Simulation summary

HSE06 ΔSCF on r2SCAN+rVV10 geometries predicts that a C atom (bonded to 2 H and 2 C; one of 2 alike) of intact adsorbed trimethyl(pyrrolidino)silane on OH-terminated anatase TiO2(001) (4.7 terminal OH nm⁻²) (coverage = 0.78/nm2) (remark: not checked against measurements; the real surface's full reconstruction is left out; at best metastable, as a reacted form is lower) has a core-level C 1s binding-energy shift (relative to C bonded to 2 H and 2 C in gaseous SiMe3(NC4H8)) of -0.32 eV.
DFT (r2SCAN) predicts that wurtzite-structure ZnO with 2.08% cation-site occupancy by cerium and 2.08% charge-compensating metal-site vacancies (fully relaxed Zn46CeO48 supercell, one special quasi-random structure) (remark: the same calculation in r2SCAN+rVV10 missed its lab check) has an ion-clamped dielectric constant perpendicular to c of 4.39 and an ε∞ parallel to c of 4.47.
r2SCAN + T-matrix and Boltzmann transport predicts that a Ni_i center in cubic diamond (carbon) (1 × 10²⁰ cm⁻³ defects in the +1 charge state, 1 unpaired electron each, excluding scattering by free carriers) (remark: this method missed its lab check on dopants that give free carriers; leaves out scattering by the defect's spin or reorientation; may not be converged in the phonon mesh; rough, as its electronic state depends on the k-points; rough, as an atom is too loosely held to be harmonic) has a phonon thermal conductivity at 300 K including only the defect's force-constant perturbation and not its mass of 234 W m⁻¹ K⁻¹.
ωB97M-V on a saddle from the learned potential OrbMol-v2 gives the gas-phase formation of CrO2(SiCl3)Cl and HCl from CrO2Cl2 and SiHCl3 by silylation (remark: not checked against measurements; DFT didn't confirm this saddle) an Eel(TS) − ΣE_el(isolated reactants) for the singlet path of 155.9 kJ/mol.
rev-vdW-DF2 gives *CHCCHCHCHCC + *O → *CCCHCHCHCC + *OH on Rh(100) (remark: this method missed its lab check) an E_act vs. separately adsorbed reactants of 1.32 eV.
hybrid DFT (HSE06) predicts that Pd on Mg's site in MgO in Fm-3m (charge 0, spin 1, about Oh symmetry, nucleus: Mg with 6 O at 2.10 to 2.11 Å, 2.98 Å from the atom with the most spin, mean of 12 alike) has a ²⁵Mg NQCC of 1.36 MHz, a η_EFG of 0.14 and a Voronoi atomic spin population ρ of -0.003 electrons.
r2SCAN+rVV10 predicts that a shorted Zn0.67Mg0.33O thin-film capacitor (wurtzite structure, (0001) orientation) with MoN(0001) electrodes terminated by nitrogen (8 cation planes, zigzag-chain ordered alloy of the minority cation, NiAs-type MoN clamped to the film's in-plane lattice parameter, abrupt single-domain supercell, planes numbered from the interface facing the tail of P) (remark: not checked against measurements; an electrode reconstructed) has an electronic density of states D(EF) in cation layer 7 of 0.021 per eV per cation and an electronic density of states D(EF) in cation layer 8 of 0.033 per eV per cation.
DFT (PBEsol) predicts that the C_i-V_Lu associate in Al3Lu in Pm-3m (remark: not checked against measurements) has a relative formation energy of C (most stable site = 0) under extreme Al-rich conditions, at which a native defect forms at no energy cost of 0.25 eV, a relative formation energy of C (most stable site = 0) under extreme Lu-rich conditions, at which a native defect forms at no energy cost of 3.03 eV and an E_f − E_f,min for C sites at mid-range chemical potentials of 1.64 eV.
ωB97M-V//ωB97X-D3(BJ) predicts that the Mg(NiPr2)⁻ + H dissociation channel of isolated MgH(NiPr2)⁻ (remark: not checked against measurements; the ion is at best metastable) has a 0 K dissociation energy of 2.00 eV.
hybrid DFT (HSE06) gives a Nb_Zr center in monoclinic zirconia in P21/c (charge 0, spin 1/2, about C1 symmetry, nucleus: O with 1 Nb at 2.05 Å and 2 Zr at 2.05 to 2.17 Å, 2.05 Å from the atom with the most spin) an isotropic ¹⁷O HFCC of 2.50 MHz, an axial component of the ¹⁷O hyperfine tensor, (A∥ − A_iso)/2 of -3.52 MHz, a nuclear quadrupole coupling constant of ¹⁷O of -1.40 MHz, a η_EFG of 0.80, a Voronoi atomic spin population ρ of 0.029 electrons and a site-projected net spin of p character (PAW sphere) of 0.004 electrons.
r2SCAN+rVV10 predicts that a loss peak (mostly the C-H stretch of CH3 bonded to N; the lower in wavenumber of 2 such) in the infrared difference spectrum (after less before, reacting groups only, field normal to the surface, 20 cm-1 line width) of the step NMe2* + H* → HNMe2 (earlier: HNMe2 dissociates at a bond to H) on Mo(110) with no preadsorbed species (1.1 nm² surface cell) (remark: not checked against measurements; the product may have lower forms) has a per-cell reduction in infrared intensity IIR, from peak height as a single-line equivalent of 10 km/mol.
DFT (r2SCAN) gives La on Ti's site in amorphous TiB2 (mean over sites) (remark: a learned potential made the glass) a Bader partial charge of lanthanum of 1.19 e, a VB(La) of 18.0 Å³, a μ(La) of 0 μ_B and a distance from La to its nearest neighbor of 2.54 Å.
DD-PBE0 on HSE06 geometries predicts that the Ca_Y-Ge_Y associate in bixbyite yttrium oxide (charge +1, spin 1/2, on the Y site with 6 O at a mean 2.28 Å and the Y site with 6 O at a mean 2.28 Å, about C1 symmetry, nucleus: Y with 6 O at 2.19 to 2.43 Å, 2.29 Å from the atom with the most spin) has a Voronoi atomic spin population ρ of -0.007 electrons.
ωB97X-D3(BJ) predicts that an intermediate of the gas-phase ligand exchange Co(tmeda)Cl2 + AlH(CH3)2 → CoH(tmeda)Cl + Al(CH3)2Cl (quartet, with both the old and the new bonds; tmeda: tetramethylethylenediamine) has an entropy relative to the separated reactants at 298 K and 1 bar of -183.2 J/(mol K), a length of the additional Co-Al bond between the two reactants of 2.80 Å, a Mayer bond order of the additional Co–Al bond between the two reactants of 0.21, an overall charge on the first reactant's atoms by Hirshfeld (stockholder) partitioning of 0.15 e and a fragment spin population of reactant 1 of 2.93.
hybrid DFT (HSE06) predicts that an O vacancy holding one H (charge 0; as H on metal; the missing O was bonded to 4 Ga; nearest metals Ga at 1.6 Å, Ga at 2.0 Å, Ga at 2.2 Å, Ga at 2.2 Å and Ga at 3.3 Å) in Ga2O3 in the amorphous state (remark: not checked against measurements; a learned potential made the glass; it may ionize in a larger cell) has an energy with respect to the mean of the two adjacent charge states (positive means this state is never stable) of 0.75 eV.
HSE06 on r2SCAN geometries gives an O atom (bonded to 4 In; 3.06 Å from the defect) at interstitial H (charge +1; as a hydroxyl; nearest metals In at 2.6 Å, In at 2.7 Å, In at 2.7 Å, In at 2.9 Å and In at 2.9 Å) in amorphous In2O3 (remark: such values missed their lab check; a learned potential made the glass) a C_Q(¹⁷O) of -3.03 MHz.